BaSr2Ca3Hg4 in Pm by r2SCAN meta-GGA (remark: doubtful: it includes the strain energy of another functional's geometry) => energy of mixing ΔE_mix (reference states: Sr3Ca3Hg4 and Ba3Ca3Hg4, both in space group Amm2) 1.859 meV per atom